Calculated properties

Compound	Space group	System	Functional	Remark	Result
Pb2TiRuO6	#6	-	rVV10	-	formation enthalpy -1.8 eV atom⁻¹
LiFeTi2O6	#146	neutral Li_Ti (6-fold site), 40-atom cell, from the pure elements	OFR2	not the ground state; doubtful: it includes the strain energy of another functional's geometry	formation enthalpy 6.7 eV
LaIr2Al3	#63	neutral Al_La, 24-atom cell	OFR2	-	average DOS within approximately ±0.4 eV of the Fermi level 0.443 states/eV per atom
Mg3ScNi4	P4/mmm	(110) surface, 4.4 Å film	DFT-HSE06	-	workfunction 3.3 eV
CaPd2Ga3	P6/mmm	neutral Ca interstitial, 36-atom cell	DFT-PBEsol	-	average DOS within approximately ±0.4 eV of the Fermi level 0.423 states/eV per atom
VPd14Al	P4/mmm	neutral V-on-Pd antisite (site 4 of 5), 32-atom cell	DFT-PBEsol	-	average DOS within approximately ±0.4 eV of the Fermi level 1.033 states/eV per atom; spin polarization near the Fermi level 1.44 %; total magnetization of the cell 0.453 Bohr magnetons; largest atomic spin magnetic moment 0.576 Bohr magnetons
V4Cr3Ru	#47	neutral O_i, 32-atom cell	rMS-RPBEl	-	average DOS within approximately ±0.4 eV of the Fermi level 0.649 states/eV per atom
Co2Ni3Al2	C2/m	(100) surface, 11.2 Å film	PET-OMat-S (machine-learned potential)	-	surface energy 2.3 J/m^2
D022 VPt3	I4/mmm	(100) surface, 7.7 Å film	DFT-PBEsol	-	average nearest-neighbor distance 2.600 angstrom; z_max − z_min of the slab's atomic positions 5.780 angstrom; closest atom–atom distance 2.568 angstrom
ordered Mg0.25Cd0.25Zn0.5Te	#38	Hg_Zn, 1 in 8	DFT-r2SCAN	-	substitution energy 0.7 eV
K3Na3As2PH3	R3	-	DFT-PBEsol	-	density ρ 2.188 g/cm³; average nearest-neighbor distance 2.219 angstrom; lattice parameter a 8.724 angstrom; c-axis lattice parameter 12.79 angstrom; avg. NN distance (P) 1.460 angstrom; avg. NN distance (As) 1.569 angstrom
Pb3SSeTe	#11	-	WC	doubtful: it includes the strain energy of another functional's geometry	formation enthalpy -0.4 eV atom⁻¹
In3AlAs2Sb2	Amm2	Ge substituting for In (site 2 of 2), 1 in 12	DFT (LDA)	-	theoretical energy gap between occupied and unoccupied states 0.000 eV
NaBC(11-20) slab	#194	4.2 Å film	r2SCAN+D3(BJ)-ATM	-	E_vac − E_CBM 2.5 eV
BaPt2As2	#139	-	DFT-PBEsol	-	cell volume per atom 20 Å³ per atom
ordered Rb0.5K0.5MgBi	#99	-	PET-OMAD-S (machine-learned potential)	-	shear modulus (VRH average) 11.46 GPa; E_Hill 28.66 GPa; C11 41.75 GPa; C12 9.71 GPa; C13 11.25 GPa; C33 26.87 GPa